Simulation summary

Crystal & System & Theory & Remark & Result \\
\hline
gas-phase reaction ZnF2 + NH3 → ZnF(NH2) + HF & - & ωB97M(2)//PBE0-D3(BJ) & not checked against measurements & heat of reaction at 298 K (ΔH, negative if exothermic) 36.7 kJ mol⁻¹ \\
H + NbBr$_{5}$ → HBr + NbBr$_{4}$ (abstraction, gas phase) & - & PW6B95-D3(BJ)//ωB97X-D3(BJ) & the same calculation in ωB97M-V missed its lab check on transition metals' reaction enthalpies & heat of reaction ΔH at 298 K -151.2 kJ mol⁻¹ \\
bimolecular gas-phase exchange HfCl$_{4}$ + Al(CH$_{3}$)$_{3}$ → Hf(CH$_{3}$)Cl$_{3}$ + Al(CH$_{3}$)$_{2}$Cl & - & r2SCAN-D4//ωB97X-D3(BJ) & not checked against measurements & heat of reaction ΔH at 298 K 12.3 kJ mol⁻¹ \\
gas-phase reaction HfCp2Me2 + HF → HfCpMe2F + CpH & - & CCSD(T)//PBE0-D3(BJ) & not checked against measurements & heat of reaction at 298 K (ΔH, negative if exothermic) -24.8 kJ mol⁻¹ \\
gas-phase reaction cyclo[C(CHCH3)CHCHCHCH] → cyclo[C(CCH2)CHCHCHCH] + H2 & - & ωB97M-V//PBE0-D3(BJ) & not checked against measurements & ΔH$_{rxn}$ at 298 K 173.4 kJ mol⁻¹ \\
gas-phase reaction SiH3N(CH3)2 → SiH2N(CH3)2 + H & - & rev-vdW-DF2//PBE0-D3(BJ) & not checked against measurements & ΔH$_{rxn}$ at 298 K 356.8 kJ mol⁻¹ \\
bimolecular gas-phase exchange NbBr$_{5}$ + BH$_{3}$ → NbHBr$_{4}$ + BH$_{2}$Br & - & CCSD(T)//ωB97X-D3(BJ) & not checked against measurements & heat of reaction ΔH at 298 K 7.3 kJ mol⁻¹ \\
gas-phase reaction HMe-amd → CH3NCCH2 + CH3NH2 & HMe-amd: N,N'-dimethylacetamidine & CCSD(T)//PBE0-D3(BJ) & not checked against measurements & ΔH$_{rxn}$ at 298 K 148.4 kJ mol⁻¹ \\